Calculated properties

We ran PET-OMAD-S (machine-learned potential) on rhombohedral ScCdInO4 in R3m, no. 160 (-3% biaxial strain in the (11-20) plane, other dimensions held) and found that its energy relative to the unstrained cell is 25.34 meV/atom and its mean in-plane stress, positive in tension is -10.52 GPa.
We ran DFT-LDA on monoclinic InAlN2 in Cm, no. 8 (+3% uniaxial strain along [100]) and found that its energy relative to the unstrained cell is 7.242 meV/atom and its uniaxial stress, positive in tension is 6.479 GPa.
We ran PBE+D3(BJ) on wurtzite GaN (+3% biaxial strain in the (11-20) plane, other dimensions held) and found that its energy relative to the unstrained cell is 25.41 meV/atom and its mean in-plane stress, positive in tension is 11.55 GPa.
We ran GFN1-xTB (tight binding) on cubic Al4AsP3 in P-43m, no. 215 (-0.75% biaxial strain in the (111) plane) and found that its energy relative to the unstrained cell is 1.139 meV/atom and its mean in-plane stress, positive in tension is -1.156 GPa.
When Ce2ZrO6 in Immm (+1% biaxial strain in the (100) plane) is calculated with DFT (PBE), the energy relative to the unstrained cell is 2.146 meV/atom and the mean in-plane stress, positive in tension is 2.919 GPa.
We ran r2SCAN meta-GGA on NiAs-type BaO in P63/mmc (+1% biaxial strain in the (0001) plane) and found that its energy relative to the unstrained cell is 2.094 meV/atom and its mean in-plane stress, positive in tension is 1.610 GPa.
We ran GFN1-xTB (tight binding) on rock-salt TiN in Fm-3m (-1% uniaxial strain along [001]) and found that its energy relative to the unstrained cell is 0.604 meV/atom and its uniaxial stress, positive in tension is -2.698 GPa.
We ran r2SCAN meta-GGA on orthorhombic MgCdHg2Te4 in Pmm2, no. 25 (+0.75% uniaxial strain along [001]) and found that its energy relative to the unstrained cell is 0.130 meV/atom and its uniaxial stress, positive in tension is 0.174 GPa.